DFT results

We ran HSE06 + transition-state theory with a kT/h prefactor on a Ge DB backed by three O atoms near the Ge(110)/GeO2 interface (2.0 Å into the amorphous GeO2 from interface 2, total charge 0, reaction: Ge• + H2 → Ge-H + H) (remark: one path at one site in one model; not checked against measurements) and found that its log10(k_forward [s⁻¹]), ZPE included, at 125 °C is -0.7 and its log10(k_forward [s⁻¹]), ZPE included, at 400 °C is 5.1.
We ran HISS + transition-state theory with a kT/h prefactor on a Si dangling bond (backed by two Si and one Ge, a model of the Pb1 centre) near the interface of SiO2 on Si0.75Ge0.25(001) strained to Si (1.0 Å into the Si0.75Ge0.25 from interface 1, total charge 0, reaction: Si-H + HCl → Si-Cl + H2) (remark: one path at one site in one model; not checked against measurements) and found that its log10(k_forward [s⁻¹]), ZPE included, at 125 °C is -3.6, its log10(k_forward [s⁻¹]), ZPE included, at 400 °C is 3.4, its log10 of the ZPE-corrected reverse rate constant in s⁻¹ at 125 °C is 0.1 and its log10 of the ZPE-corrected reverse rate constant in s⁻¹ at 400 °C is 5.6.